Computed values

- mercury(II) sulfide (HgS) in R3m, No. 160, on the lattice of CdS: HSE06 hybrid DFT theoretical band-gap energy 0.48 eV [measured: unstrained HgS (α (trigonal)): band gap = 2.0 eV]
- C6H9N3Se2 in P21, No. 4: HSE12s theoretical band-gap energy 1.79 eV
- Sn2SiGe2 in R3m, No. 160, +2.4% biaxial strain in the (0001) plane: TM theoretical band-gap energy 0.00 eV
- trizinc diantimonide (Zn3Sb2) in C2/m, No. 12, +2.4% biaxial strain in the (010) plane: DFT-LDA theoretical band-gap energy 0.00 eV
- Bi3As5Te6 in Pm: WC theoretical band-gap energy 0.00 eV
- Zr4Fe2Pt2SbAs3 in C2, No. 5: vdW-DF3-opt2 theoretical band-gap energy 0.80 eV
- Li3AcAs2 in P-3m1: HSE12 theoretical band-gap energy 1.29 eV
- BaCu2O3 in Cmmm, -0.5% biaxial strain in the (001) plane: HSE06 hybrid DFT theoretical band-gap energy 0.00 eV
- TiSiC2 in P63mc: DFT (PBEsol) theoretical band-gap energy 0.99 eV
- Sc2MnTeO8 in Cmmm, no spin: DFT-LDA theoretical band-gap energy 0.00 eV
- Cd3Zn2Se3Te2 in Cm, No. 8, -2.25% uniaxial strain along [100], other dimensions held: GW (G0W0@PBEsol) theoretical band-gap energy 1.26 eV
- Pt3Pd2In in Fddd, No. 70: v2-sregTM theoretical band-gap energy 0.00 eV